NiAu (P4/nmm) | DFT (r2SCAN) | ρλ along the worst axis 12.2 ×10⁻¹⁶ Ω m²
Y2Pt (Pnma) | DFT (r2SCAN) | ρλ along the worst axis 37.1 ×10⁻¹⁶ Ω m²
Ti8AgZn3 (P4/mmm) | DFT (r2SCAN) | ρλ along the worst axis 24.3 ×10⁻¹⁶ Ω m²
hollandite-type KIr4O8 (I4/m) | DFT (r2SCAN) | ρλ along the worst axis 87.3 ×10⁻¹⁶ Ω m² | spin polarization P of the electric current -99 %
SrLa2AlO (P4/mmm) | r²SCAN+rVV10 | ρλ along the worst axis 35.3 ×10⁻¹⁶ Ω m²
Ba2Pd6GeTe (C2/m) | DFT (r2SCAN) | ρλ along the worst axis 40.5 ×10⁻¹⁶ Ω m²
Ni2PdBi4 (C2/m) | DFT (r2SCAN) | ρλ along the worst axis 28.1 ×10⁻¹⁶ Ω m²
Ti2Co5GaB2 (P4/mbm) | DFT (r2SCAN) | ρλ along the worst axis 42.6 ×10⁻¹⁶ Ω m² | spin polarization P of the electric current 64 %
Ti6IrSn (Amm2) | DFT (r2SCAN) | ρλ along the worst axis 36.3 ×10⁻¹⁶ Ω m²
Y6Sb3As2Te (C2/m) | r²SCAN+rVV10 | ρλ along the worst axis 44.6 ×10⁻¹⁶ Ω m²
CoZn4 (I4/m) | DFT (r2SCAN) | ρλ along the worst axis 21.9 ×10⁻¹⁶ Ω m² | spin polarization P of the electric current 99 %
Y2RuB10 (Pbam) | DFT (r2SCAN) | ρλ along the worst axis 54.6 ×10⁻¹⁶ Ω m²
ThCo2Si2 (I4/mmm) | DFT (r2SCAN) | ρλ along the worst axis 15.7 ×10⁻¹⁶ Ω m² | spin polarization P of the electric current 25 %
Y3Mg3Pt2Ga (P-62m) | DFT (r2SCAN) | ρλ along the worst axis 32.1 ×10⁻¹⁶ Ω m²
La3RhGa3Sn2 (P-62m) | DFT (r2SCAN) | ρλ along the worst axis 41.1 ×10⁻¹⁶ Ω m²
Zr3Pd12Ag (P4/mmm) | DFT (r2SCAN) | ρλ along the worst axis 42.8 ×10⁻¹⁶ Ω m²